Computed values

We ran r2SCAN meta-GGA on the Na-Ag pair (Na_Cd–Ag_Cd) in sphalerite-type CdTe (charge 0, Cs symmetry, local vibrational mode: the 2nd highest of 4 found about its light atoms, mostly of atoms other than the defect's Na) (remark: may lie within the host's longitudinal optical band) and found that its ν_harm is 166 1/cm and its harmonic wavenumber for a supercell of 64 lattice sites with single-k-point sampling is 169 1/cm. When the F-Mg pair (F_i–Mg_Ga) in wurtzite GaN (charge 0, Cs symmetry, local vibrational mode: the 3rd highest of 6, mostly of atoms other than the defect's F and Mg) is calculated with r2SCAN meta-GGA (remark: may lie within the host's longitudinal optical band), the ν_harm is 750 1/cm.